Computed values

With DFT-r2SCAN, we obtain for BiRh4Sb12 in Im-3 an antimony 5s occupation number per atom of 1.7, an occupied Sb 5s band centre relative to EF of -9.43 eV, an antimony 5p occupation number per atom of 3.2 and an occupied Sb 5p band centre relative to EF of -3.23 eV.
Calculations on CoO6WZn2 in R3 with r2SCAN+U yield an absolute local spin moment on Co including SOC of 2.59 Bohr magnetons.